formula	space group	case	method	remark	result
SrMg5	P4/mmm	neutral Mg vacancy (site 2 of 3), 54-atom cell, Mg-rich	HSE06	doubtful: it includes the strain energy of another functional's geometry	defect formation energy 0.58 eV
GeSe2	I-42d	Li substituting for Ge, 1 in 10	PBEsol	doubtful: the moment doesn't fit the electron count, so bands are partly filled on this k-mesh	net spin moment of the cell 2.087 μB; largest spin moment on one atom 0.184 μB
(101) Co1 Cu1 Sn4 surface	P4/mmm	slab thickness = 14.4 Å	PBEsol	-	work function 4.28 eV
Al3 Au1 La3 Si2	P31m	La_Al⁰, calculated in a cell of 27 atoms	OFR2	-	density of states within about 0.4 eV of the Fermi level 0.555 states/eV per atom